At the transition-state theory on PBE0-D3(BJ) level, the gas-phase reaction GaMe2(OiPr) + NH3 → GaMe2(NH2) + iPrOH (remark: not checked against measurements; the saddle lies below the separated products; the reactants first form a complex; the barrier from the reactants' complex may be much higher) shows a log10 of the rate per molecule in s⁻¹ under 100 Pa of the co-reactant (200 °C) of 4.3, a log10 of the rate per molecule in s⁻¹ under 100 Pa of the co-reactant (300 °C) of 3.9 and a log10 of the rate per molecule in s⁻¹ under 100 Pa of the co-reactant (400 °C) of 3.6.
According to transition-state theory on PBE0-D3(BJ), the gas-phase reaction In(NMe2)3 + NH3 → In(NH2)(NMe2)2 + HNMe2 (remark: not checked against measurements; the saddle lies below the separated products; the reactants first form a complex; the barrier from the reactants' complex may be much higher) has a log10 of the rate per molecule in s⁻¹ under 100 Pa of the co-reactant (200 °C) of 5.2, a log10 of the rate per molecule in s⁻¹ under 100 Pa of the co-reactant (300 °C) of 4.7 and a log10 of the rate per molecule in s⁻¹ under 100 Pa of the co-reactant (400 °C) of 4.4.
According to transition-state theory on r²SCAN-D4//PBE0-D3(BJ), the gas-phase reaction Ti(NEtMe)4 + H2S → Ti(NEtMe)3(SH) + HNEtMe (remark: not checked against measurements; a lower saddle may have been missed; the barrier from the reactants' complex may be much higher) has a log10 of the rate per molecule in s⁻¹ under 100 Pa of the co-reactant (200 °C) of 2.1, a log10 of the rate per molecule in s⁻¹ under 100 Pa of the co-reactant (300 °C) of 2.0 and a log10 of the rate per molecule in s⁻¹ under 100 Pa of the co-reactant (400 °C) of 2.0.
According to transition-state theory on r²SCAN-D4//PBE0-D3(BJ), the gas-phase reaction SiHMe3 + NH3 → SiHMe2(NH2) + CH4 (remark: not checked against measurements; the barrier from the reactants' complex may be much higher) has a log10 of the rate per molecule in s⁻¹ under 100 Pa of the co-reactant (200 °C) of -18.9, a log10 of the rate per molecule in s⁻¹ under 100 Pa of the co-reactant (300 °C) of -15.1 and a log10 of the rate per molecule in s⁻¹ under 100 Pa of the co-reactant (400 °C) of -12.5.
At the transition-state theory on ωB97M-V//PBE0-D3(BJ) level, the gas-phase reaction SbH3 + HF → SbH2F + H2 (remark: not checked against measurements; the barrier from the reactants' complex may be much higher) shows a log10 of the rate per molecule in s⁻¹ under 100 Pa of the co-reactant (200 °C) of -12.0, a log10 of the rate per molecule in s⁻¹ under 100 Pa of the co-reactant (300 °C) of -9.2 and a log10 of the rate per molecule in s⁻¹ under 100 Pa of the co-reactant (400 °C) of -7.2.
According to transition-state theory on r²SCAN-D4//PBE0-D3(BJ), the gas-phase reaction BBr3 + H2S → BBr2(SH) + HBr (remark: not checked against measurements; the barrier from the reactants' complex may be much higher) has a log10 of the rate per molecule in s⁻¹ under 100 Pa of the co-reactant (200 °C) of -3.0, a log10 of the rate per molecule in s⁻¹ under 100 Pa of the co-reactant (300 °C) of -1.9 and a log10 of the rate per molecule in s⁻¹ under 100 Pa of the co-reactant (400 °C) of -1.2.
According to transition-state theory on PBE0-D3(BJ), the gas-phase reaction Mo(OEt)6 + NH3 → Mo(NH2)(OEt)5 + EtOH (remark: not checked against measurements; the barrier from the reactants' complex may be much higher) has a log10 of the rate per molecule in s⁻¹ under 100 Pa of the co-reactant (200 °C) of -9.1, a log10 of the rate per molecule in s⁻¹ under 100 Pa of the co-reactant (300 °C) of -7.3 and a log10 of the rate per molecule in s⁻¹ under 100 Pa of the co-reactant (400 °C) of -5.9.
At the transition-state theory on CCSD(T)//PBE0-D3(BJ) level, the gas-phase reaction Ru(EtCp)(dmpd) + NH3 → Ru(EtCp)(NH2) + Hdmpd (dmpd: 2,4-dimethylpentadienyl) (remark: not checked against measurements; the saddle lies below the separated products; the barrier from the reactants' complex may be much higher) shows a log10 of the rate per molecule in s⁻¹ under 100 Pa of the co-reactant (200 °C) of -14.4, a log10 of the rate per molecule in s⁻¹ under 100 Pa of the co-reactant (300 °C) of -10.1 and a log10 of the rate per molecule in s⁻¹ under 100 Pa of the co-reactant (400 °C) of -7.0.
According to transition-state theory on ωB97M-V//PBE0-D3(BJ), the gas-phase reaction Sn(NEt2)4 + H2S → Sn(NEt2)3(SH) + HNEt2 (remark: not checked against measurements; the reactants first form a complex; the barrier from the reactants' complex may be much higher) has a log10 of the rate per molecule in s⁻¹ under 100 Pa of the co-reactant (200 °C) of 1.7, a log10 of the rate per molecule in s⁻¹ under 100 Pa of the co-reactant (300 °C) of 1.7 and a log10 of the rate per molecule in s⁻¹ under 100 Pa of the co-reactant (400 °C) of 1.8.
At the transition-state theory on ωB97M-V//PBE0-D3(BJ) level, the gas-phase reaction SiMe3(OMe) + HF → SiMe2F(OMe) + CH4 (remark: not checked against measurements; the barrier from the reactants' complex may be much higher) shows a log10 of the rate per molecule in s⁻¹ under 100 Pa of the co-reactant (200 °C) of -11.6, a log10 of the rate per molecule in s⁻¹ under 100 Pa of the co-reactant (300 °C) of -9.2 and a log10 of the rate per molecule in s⁻¹ under 100 Pa of the co-reactant (400 °C) of -7.4.
According to transition-state theory on ωB97M-V//PBE0-D3(BJ), the gas-phase reaction MoF6 + SiH4 → MoHF5 + SiH3F (remark: not checked against measurements) has a log10 of the rate per molecule in s⁻¹ under 100 Pa of the co-reactant (200 °C) of -7.3, a log10 of the rate per molecule in s⁻¹ under 100 Pa of the co-reactant (300 °C) of -5.5 and a log10 of the rate per molecule in s⁻¹ under 100 Pa of the co-reactant (400 °C) of -4.2.
According to transition-state theory on r²SCAN-D4//PBE0-D3(BJ), the gas-phase reaction Mo(OiPr)6 + H2O → Mo(OH)(OiPr)5 + iPrOH (remark: not checked against measurements; the barrier from the reactants' complex may be much higher) has a log10 of the rate per molecule in s⁻¹ under 100 Pa of the co-reactant (200 °C) of -6.1, a log10 of the rate per molecule in s⁻¹ under 100 Pa of the co-reactant (300 °C) of -4.9 and a log10 of the rate per molecule in s⁻¹ under 100 Pa of the co-reactant (400 °C) of -4.0.